DFT results

## C14H18Cl2N2Pt [P21/c, monoclinic]
r2SCAN+rVV10 results
mean atoms-in-molecules (AIM) basin volume for N: 11.7 Å^3
mean atoms-in-molecules (AIM) basin volume for H: 6.1 Å^3
mean atoms-in-molecules (AIM) basin volume for Pt: 20.5 Å^3
mean atoms-in-molecules (AIM) basin volume for C: 10.3 Å^3
mean atoms-in-molecules (AIM) basin volume for Cl: 30.2 Å^3

## YPtZnGe2 [I-4m2]
DFT-r2SCAN results
yttrium electric field gradient (Vzz): 0.37 ×10²¹ V/m²
asymmetry parameter η of the Y EFG tensor: 0.00
zinc electric field gradient (Vzz): -0.97 ×10²¹ V/m²
asymmetry parameter η of the Zn EFG tensor: 0.00
Zn quadrupolar coupling magnitude: 2.85 MHz
highest-frequency Zn NQR line: 0.854 MHz